According to DD-PBE0 on HSE06 geometries, substitutional Mg on the Al site neighboring a H interstitial defect in theta-Al2O3 (charge -1, spin 1/2, on the Al site with 6 O at a mean 1.93 Å, about C1 symmetry, nucleus: O with 3 Al at 1.79 to 1.95 Å and 1 Mg at 2.07 Å, 2.3 Å from the atom with the most spin) (remark: this charge is never the stable one) has an a_iso(¹⁷O) of -30.8 MHz, a ¹⁷O dipolar hyperfine coupling T (A∥ = a_iso + 2T) of -5.48 MHz, an electric quadrupole interaction constant eQV_zz/h of O-17 of 2.37 MHz and a net unpaired spin inside the atomic Voronoi polyhedron of 0.031 electrons.

According to DD-PBE0 on HSE06 geometries, substitutional Sn on the Hf site neighboring a Cu interstitial defect in monoclinic HfO2 (charge 0, spin 1/2, about C1 symmetry, nucleus: O with 2 Hf at 2.02 to 2.12 Å and 1 Sn at 2.17 Å, 2.17 Å from the atom with the most spin) (remark: this charge is never the stable one) has an a_iso(¹⁷O) of -91.8 MHz, a ¹⁷O dipolar hyperfine coupling T (A∥ = a_iso + 2T) of -13.1 MHz, an electric quadrupole interaction constant eQV_zz/h of O-17 of -1.94 MHz and a net unpaired spin inside the atomic Voronoi polyhedron of 0.085 electrons.

At the HSE06 hybrid DFT level, substitutional F on the O site neighboring a missing O atom in hexagonal La2O3 (charge -1, spin 1, on the O site with 6 La at a mean 2.73 Å and the O site with 4 La at a mean 2.39 Å, about Cs symmetry, nucleus: O with 4 La at 2.32 to 2.41 Å, 4.54 Å from the atom with the most spin, mean of 2 alike) shows an a_iso(¹⁷O) of -0.66 MHz, a ¹⁷O dipolar hyperfine coupling T (A∥ = a_iso + 2T) of -1.92 MHz, an electric quadrupole interaction constant eQV_zz/h of O-17 of 0.90 MHz, an asymmetry parameter η of 0.57, a net unpaired spin inside the atomic Voronoi polyhedron of 0.042 electrons and a l = 1 component of the spin population in the atom's PAW sphere of 0.011 electrons.

At the PBEsol on HSE06 geometries level, Hf on Zr's site next to interstitial O in monoclinic ZrO2 [P21/c] (charge +1, spin 1/2, about C1 symmetry, nucleus: O with 1 O at 1.37 Å, 2 Zr at 2.19 to 2.30 Å and 1 Hf at 2.36 Å, 1.37 Å from the atom with the most spin) (remark: this charge is never the stable one) shows an a_iso(¹⁷O) of -9.62 MHz, a ¹⁷O dipolar hyperfine coupling T (A∥ = a_iso + 2T) of -29.9 MHz, an electric quadrupole interaction constant eQV_zz/h of O-17 of -14.3 MHz and a net unpaired spin inside the atomic Voronoi polyhedron of 0.163 electrons.